Crystal & Symmetry & Case & Method & Remark & Result & experimental value \\
\hline
Zr$_2$SiGe & Immm & - & r2SCAN & - & mass density 6.234 g/cc; mean nearest-neighbor separation 2.732 Å; a-axis length 3.949 Å; length of lattice vector b 5.036 Å; lattice parameter c 7.586 Å; mean Zr-site bond distance (CN = 12) 3.030 Å & - \\
CaH$_2$O$_2$ & - & atomically thin sheet, lattice parameters set to CdH$_2$O$_2$ values & PBEsol & - & electron affinity 1.1 eV & - \\
Ta$_3$NbSe$_{16}$I$_2$ & F222 & - & PBEsol & - & mean atomic volume 26 A^3/atom & - \\
Hf$_3$ZrO$_8$ & P-1 & P-1 ordering, 46% unlike pairs & MACE-MPA-0 (machine-learned potential) & - & formation energy per atom -3.7 eV atom⁻¹ & - \\
In2GaAlO6 & R3 & +2.25% shear strain between [1-100] and [0001] & PBE & - & strain energy 1.178 meV atom⁻¹; shear stress 1.520 GPa & - \\
NbMoCo$_6$ & P-6m2 & -0.75% [0001] uniaxial strain & PBE & - & density of electronic states g(E) within roughly 0.2 eV on either side of the Fermi level 0.794 states/eV per atom; maximum atom-resolved spin moment 0.457 Bohr magnetons; strain energy 1.008 meV atom⁻¹; uniaxial stress (+ tensile, − compressive) -2.906 GPa & - \\
TaWSi$_2$ & P4/mmm & - & MACE-MPA-0 (machine-learned potential) & - & B$_0$ 112 GPa & - \\
GaAl$_2$Sb$_3$ & Imm2 & - & r2SCAN & - & mean atomic volume 29 A^3/atom & - \\
m-HfO$_2$ & - & +3% [010] uniaxial strain & PBE & - & calculated bandgap 4.0 eV & unstrained HfO2 (monoclinic, P21/c): band gap = 5.7 eV \\
2H-GaSb & - & under biaxial strain of -2% in the (10-10) plane & PBEsol & - & mean atomic volume 28 A^3/atom & - \\
Hf2NbNiSi4 & Pm & - & LDA & - & density of electronic states g(E) within roughly 0.2 eV on either side of the Fermi level 0.464 states/eV per atom & - \\
GeSi$_7$ & Pm & shear strain of +3% between the [010] and [100] directions & PBEsol & without LO-TO splitting & maximum zone-center phonon frequency (no LO-TO splitting) 498 cm⁻¹ & - \\
TiSi$_2$C$_3$ & P3m1 & - & PBEsol & - & a-axis length 3.147 Å; lattice parameter c 15.64 Å; mass density 3.469 g/cc; mean nearest-neighbor separation 1.910 Å; shortest C nearest-neighbour distance 1.862 Å; maximum distance from C to its first-shell neighbors 2.070 Å & - \\
InB3P4 & P-43m & on the lattice of GaB3P4 & MACE-MPA-0 (machine-learned potential) & - & v$_L$ (polycrystal) 7.712 km s⁻¹; S-wave velocity of the polycrystalline material 3.608 km s⁻¹; Debye temperature from elastic constants 508.4 K & - \\
C15 NbCr2 & Fd-3m & -1.2% biaxial strain in the (001) plane & PET-OMAD-S (machine-learned potential) & - & strain energy 1.269 meV atom⁻¹; average in-plane normal stress (+ tensile, − compressive) -1.364 GPa & - \\
PtZrTiS6 & - & sheet, +0.75% biaxial strain in its plane & RPBE & - & directional harmonic mean hole mass ⟨1/m$_h$*⟩⁻¹ 0.435 m0 & - \\